DFT results

- LuNbO4 (lutetium niobate) (P2/c, #13): PBE net spin moment 0.00 μB per atom
- Rb2KScF6 (R3, #146), compare: structure: LDA against the same structure LDA energy relative to the lower-energy structure reported for its trial 34 meV per atom
- CsNbBr3 (P63/mmc): PBE maximum local magnetic moment 1.38 μ_B, net magnetization 0.00 T, energy gain of the FM state over the most stable alternative spin configuration -163 meV per magnetic atom
- Li2Ta2Ir3Al (R3m, #160): PBE mean atomic volume 14.8 Å3/atom
- Mn4NF5 (P-1, #2): r2SCAN+U maximum local magnetic moment 4.18 μ_B, net magnetization 0.00 T, energy gain of the FM state over the most stable alternative spin configuration -102 meV per magnetic atom
- AgReO4 (I41/a): r2SCAN calculated Eg (direct) 2.57 eV
- Ta2BeB6 (P6/mmm): r2SCAN crystal density 9.35 g/cm³, decomposition energy (negative if stable) 157 meV per atom, atomisation energy per atom 6.72 eV/atom, DOS at the Fermi level 0.18 per eV per atom
- ScTiSi2 (Pmn21, #31): r2SCAN mean atomic volume 16.3 Å3/atom
- TiCo2Be (Fm-3m, #225): r2SCAN formation energy per atom -0.35 eV/atom
- Lu2O2(SO3) (Cc, #9): HSE06 calculated VBM–CBM gap 6.46 eV
- CsKSnI (I-42m, #121): r2SCAN+rVV10 mean atomic volume 53.3 Å3/atom
- double perovskite La2CoIrO6: r2SCAN+U mean atomic volume 12.6 Å3/atom